The reaction C6H15OSi* + H* → C6H16OSi at a full inhibitor layer of butyl(dimethylamino)dimethylsilane (bound by SiMe2(nBu)(NMe2) + H* → SiC6H15* + C2H7N; 2.7 per nm²) on non-crystalline Al2O3 with 7.2 surface OH groups per square nanometer (1.11 nm² cell) was studied in transition-state theory on r2SCAN+rVV10 (remark: this method missed its lab check on layers' densities and losses; one patch of a glass that a learned potential made; the slab has a lower form), where its kB T² d ln k_fwd/dT at 250 °C equals 0.34 eV, its log10 of the forward pre-exponential factor (in s⁻¹) at 250 °C equals 12.9, its log10 of the first-order rate constant of the forward reaction in s⁻¹ at 250 °C equals 9.6, its log10 kr (reverse reaction, kr in s⁻¹) at 250 °C equals 12.3, its Arrhenius activation energy for desorption of the gaseous product at 250 °C equals 1.11 eV and its log10 of the prefactor of desorption of the gaseous product in s⁻¹ at 250 °C equals 19.4.

C bound to a monovacancy in tantalum (Im-3m, no. 229) (C next to 6 Ta, including the vacancy's formation, C taken from diamond) was studied in PBEsol on rescaled r2SCAN geometries (remark: not checked against measurements), where its E_sol (no ZPE) equals 1.82 eV.

the gas-phase ion-pair formation e⁻ + YCl2I → YClI⁺ + Cl⁻ + e⁻ was studied in PBE0-D3(BJ)//ωB97X-D3(BJ) (remark: not checked against measurements), where its 0 K thermochemical limit for the reaction equals 8.23 eV.

A vacancy on the Ga sublattice (VGa) in wurtzite gallium nitride (P63mc, no. 186) (charge -2, spin 1/2, about Cs symmetry, nucleus: Ga with 4 N at 1.92 to 1.96 Å, 1.92 Å from the atom with the most spin, mean of 2 alike) was studied in PBEsol on HSE06 geometries, where its ⁶⁹Ga quadrupole coupling constant equals 13.2 MHz and its atomic spin population (Voronoi partitioning) equals -0.002 electrons.

one N atom replacing one O atom in amorphous Ga-Zn oxide (Ga:Zn atomic ratio 2:1) (at an O site originally bonded to Ga at 1.84 Å, Ga at 1.88 Å, Zn at 1.96 Å) was studied in HSE06 (remark: a learned potential made the glass; not checked against measurements, and a related check on crystals missed; a single hole may be bound too weakly; one site in one model), where its effective U parameter (correlation energy) equals -0.21 eV.

Within r2SCAN+rVV10, polar orthorhombic (Pca21) Hf0.5Zr0.5O2 with La on 3.12% of the cation sites and F on 1.56% of the anion sites (stress-free, one quasi-random Zr16Hf15LaO63F cell) is found to have an orientationally averaged static dielectric constant, clamped cell of 23.4, a long-axis (a) static dielectric constant, strain-clamped of 20.3, an ε22^S (static) of 25.1 and a low-frequency dielectric constant along [001], the polar axis, at constant strain of 24.6.

A Zn atom (bonded to 4 O; 2.54 Å from the defect) at interstitial H (charge -1; as H on metal; nearest metals Ga at 1.5 Å, Zn at 2.5 Å, In at 2.6 Å, Zn at 2.9 Å and In at 3.3 Å) in non-crystalline InGaZnO4 formed by cooling at 270 kelvin per picosecond was studied in r2SCAN (remark: not checked against measurements; a learned potential made the glass; usually not the lowest form at this charge; without the cell's charged background, about 0.2 eV higher per unit of positive charge; with the core hole its sign may differ), where its ΔEB(Zn 1s, initial state) with respect to the pristine-film Zn average equals -0.56 eV and its initial-state ΔBE(Zn 1s) vs. the same atom without the defect equals -0.64 eV.

N2O adsorbed on Mo(110), with half a layer of O in threefold hollows (2×1) (coverage 0.89 per nm², intact) was studied in rev-vdW-DF2 (remark: not checked against measurements; at best metastable, as a reacted form is lower in r2SCAN+rVV10), where its binding energy to the surface (negative if bound) equals -0.96 eV.

Within r2SCAN+rVV10 with PBEsol's Born charges and ε∞, perovskite-type LaLuO3 ((001) film at +1% biaxial strain, space group P21/m, pseudocubic axes a ≤ b, single domain at 0 K and fixed strain) (remark: not checked against measurements) is found to have a smallest principal component of the static permittivity tensor of 25.8, an intermediate principal static dielectric constant of 31.0 and a maximum principal static relative permittivity of 34.9.

the electron-induced heterolytic dissociation Co(CO)2(NO) → Co(CO)(NO)⁻ + CO⁺ in the gas phase was studied in ωB97M-V//ωB97X-D3(BJ) (remark: not checked against measurements; spin-contaminated), where its 0 K thermochemical limit for the reaction equals 13.92 eV.

Within rev-vdW-DF2, SiCl3CH2CHCH2 adsorbed on Co/Si-terminated CoSi2(110) is found to have a vibrational zero-point energy change accompanying adsorption of 0.03 eV, a q_Bader(ads) of -1.21 e, an adsorption-induced work function change at a coverage of one adsorbate per 1.21 nm² of -0.33 eV and a highest-frequency harmonic mode of the adsorbate of 2953 cm^-1.

Within transition-state theory on r2SCAN+rVV10, the ligand transfer O* + NbF5 → O-NbF4* + F*, which hands F to a top Ti atom (originally bonded to 5 O) on clean (101) surface of anatase TiO2 (1.55 nm² cell) (remark: not checked against measurements; a higher saddle may lie on the way) is found to have a log10 of the rate constant (s⁻¹) from the adsorbed state at 150 °C of 7.4, a log10 of the rate constant (s⁻¹) from the adsorbed state at 250 °C of 8.4 and a log10 of the rate constant (s⁻¹) from the adsorbed state at 350 °C of 9.0.

An O atom (bonded to 1 In and 3 Zn; 3.65 Å from the defect) at interstitial H (charge +1; as a hydroxyl; nearest metals Zn at 2.4 Å, Zn at 2.5 Å, Zn at 2.5 Å, Zn at 2.6 Å and Zn at 2.7 Å) in In-Zn-O in the amorphous phase (In:Zn at. ratio 1:5) was studied in r2SCAN (remark: not checked against measurements; a learned potential made the glass; includes a lasting rearrangement of the glass; without the cell's charged background, about 0.2 eV higher per unit of positive charge; with the core hole its sign may differ), where its ΔEB(O 1s, initial state) with respect to the pristine-film O average equals -0.04 eV and its initial-state ΔBE(O 1s) vs. the same atom without the defect equals 0.10 eV.

the reaction Ru(EtCp)(dmpd)* → Ru(dmpd)* + (EtCp)* on Ru(0001) precovered with 1.3 (EtCp) per nm² (1.59 nm² cell, dmpd: 2,4-dimethylpentadienyl) was studied in rev-vdW-DF2 (remark: DFT didn't follow the whole path; the saddle is mainly another motion than the bond's breaking), where its length of the breaking Ru-C bond in the transition state equals 2.14 Å, its TS imaginary mode frequency with a frozen slab (absolute value) equals 49 cm^-1, its net atomic Bader charges summed over the adsorbate in the transition state equals -0.31 e and its ZPE(TS) − ZPE(reactant state) equals -0.12 eV.

Within PBEsol, antipolar orthorhombic (Pbca) Hf0.5Zr0.5O2 doped with 6.25 cat.% Al, charge-compensated by oxygen vacancies on 1.56% of the O sites (clamped to the polar phase's (001) plane at +3% biaxial strain, in its own lowest orientation, one quasi-random Hf15Zr15Al2O63 cell) (remark: not checked against measurements) is found to have a shortest pseudocubic lattice parameter of 4.871 Å, a bpc (apc ≤ bpc ≤ cpc) of 5.165 Å and a largest pseudocubic lattice parameter of 5.387 Å.

Within r2SCAN+rVV10, wurtzite GaN doped with 8.33% Lu on the cation sites ((0001) film at -1% biaxial strain, one quasi-random Ga44Lu4N48 cell) is found to have an effective coordination number of gallium of 4.0, a mean bond length at Ga sites of 1.942 Å, an effective coordination number of lutetium of 4.0, a mean bond length at Lu sites of 2.134 Å, an effective coordination number of nitrogen of 3.9 and a mean bond length at N sites of 1.950 Å.

Substitutional Fe (FeGe) in diamond-cubic germanium (net spin 2 μB at charge 0 and 3 μB at charge -1, in a metastable form at charge -1) was studied in DD-r2SCAN (remark: the spin is unsure; may be a broken-symmetry spin state; a lower electronic state was found; depends on the cell's size; from an extrapolated curve; such barriers missed their lab check, and real ones can be far lower), where its classical e⁻ capture barrier (CCD curve crossing, q_initial = 0) equals 1.17 eV.

H2 adsorbed on Si-terminated MnP-type RhSi(011) (axes b < a < c) was studied in detailed balance with unit sticking on optB88-vdW//rev-vdW-DF2 (remark: the same calculation in rev-vdW-DF2 missed its lab check on binding energies), where its log10 of the rate constant for desorption in s⁻¹ at 200 °C equals 11.6, its log10 of the rate constant for desorption in s⁻¹ at 300 °C equals 11.5 and its log10 of the rate constant for desorption in s⁻¹ at 400 °C equals 11.5.

The B–vacancy complex (BSi–VSi) in 4H-silicon carbide (on the hexagonal site of Si and the hexagonal site of Si, net spin 2 μB at charge -1 and 3 μB at charge -2, in a metastable form at charge -1) was studied in r2SCAN (remark: may be a broken-symmetry spin state; the spin is unsure; the pair isn't bound at some charges; such values missed their lab check), where its Franck–Condon relaxation energy in charge state -1 after a vertical transition from charge state -2 equals 0.21 eV, its SHR in charge state -1, from the geometry of charge state -2 equals 2.9, its ħΩ (charge -1, -1/-2 configuration coordinate) equals 56 meV, its Franck–Condon relaxation energy in charge state -2 after a vertical transition from charge state -1 equals 0.21 eV, its SHR in charge state -2, from the geometry of charge state -1 equals 2.9 and its ħΩ (charge -2, -1/-2 configuration coordinate) equals 56 meV.

oxygen vacancy in amorphous In–Ga–Zn–O (In:Ga:Zn = 2:1:2) (mean over sites) was studied in DD-PBE0 (remark: a learned potential made the glass; not checked against measurements), where its lowest single-step vacancy migration energy, charge state +2 equals 0.61 eV.

the gas-phase dissociation HfCl2(OEt) → HfCl2 + OEt was studied in CCSD(T)//ωB97X-D3(BJ) (remark: not checked against measurements; spin-contaminated; a structure keeps a stray imaginary mode), where its bond dissociation energy (BDE) at 0 K equals 5.29 eV.

Within ωB97M-V//ωB97X-D3(BJ), the dissociation of AgBr⁺ into Ag and Br⁺ in the gas phase (remark: not checked against measurements; includes a large, rough spin-orbit shift) is found to have a dissociation energy at 0 K of 5.38 eV.

Within B2GP-PLYP-D3(BJ)//ωB97X-D3(BJ), the gas-phase ion-pair formation e⁻ + InCpMe → InCp⁺ + CH3⁻ + e⁻ (remark: not checked against measurements) is found to have a 0 K thermochemical limit for the reaction of 7.93 eV.

Within r2SCAN ΔSCF on r2SCAN+rVV10 geometries, a Cl atom (in Cl2OW; bonded to W; one of 2 alike) of reacted WOCl4 (split into Cl2OW (on Si) and 2 × Cl (on Si)) on pristine p(2×2)-reconstructed Si(100) with buckled dimers (coverage 0.85 per nm²) (remark: not checked against measurements; other products may be lower) is found to have an initial-state part of BE(Cl 2p3/2) − BE(2p3/2 of W-bonded Cl in WOCl4 gas) of 0.21 eV.